DFT results

HSE06+D3 predicts that In3GaSe2S2 [Cm] (remark: doubtful: it relaxed to a cell whose proportions differ from the given one's by over 8%) has a calculated E_g of 2.2 eV.